HfO₂ on SiO₂ (both amorphous), Si atom (bonded to 4 O at 1.61 to 1.67 Å; 2.6 Å from the defect's centre; 0.2 Å into the amorphous HfO2 from the interface) at interstitial H (charge +1; 0.9 Å into the amorphous SiO2 from the interface) in a stack | HSE (remark: one small model of the interface) | IAO partial charge on Si in the ground state 1.74 e
(001)Si/HfO₂ structure, Si atom (bonded to 2 O at 1.63 to 1.64 Å and 2 Si at 2.33 Å; bonded to the added O; 0.6 Å into the Si from the interface) at a Si dangling bond (backed by two Si and one O) with added OH (charge 0; 0.4 Å into the amorphous HfO2 from the interface) in a stack | HSE (remark: one small model of the interface) | IAO partial charge on Si in the ground state 1.06 e
o-Hf₀.₅Zr₀.₅O₂(100) on a-SiO₂, Si atom (bonded to 3 O at 1.53 to 1.56 Å; 2.0 Å from the defect's centre; 5.8 Å into the amorphous SiO2 from the interface) at an O vacancy (charge +2; 5.8 Å into the amorphous SiO2 from the interface) in a stack | HSE (remark: one small model of the interface; the alloy is an ordered stand-in) | IAO partial charge on Si in the ground state 1.91 e
amorphous SiO2 on amorphous InGaZnO4, Si atom (bonded to 4 O at 1.58 to 1.63 Å; 3.0 Å from the defect's centre; 2.9 Å into the amorphous SiO2 from the interface) at an O vacancy with added F (charge +1; 5.7 Å into the amorphous SiO2 from the interface) in a stack | HSE (remark: one small model of the interface) | IAO partial charge on Si in the ground state 1.84 e